First-principles data

- PdCd [Pm-3m, #221], cell parameters taken from PdIn: HSEsol (remark: without LO-TO splitting) highest optical phonon frequency at Γ 161 cm⁻¹
- ZrNbCN [P4/mmm, #123]: DFT-PBEsol volume 11 A^3/atom
- ZnCdGeSiAs4 [I-4, #82]: vdW-DF3-opt2 D(E) averaged from about 0.4 eV below to about 0.4 eV above E_F 0.181 states/eV per atom
- HfPdCuSi2 [I-4m2]: DFT (r2SCAN) D(E) averaged from about 0.2 eV below to about 0.2 eV above E_F 0.252 states/eV per atom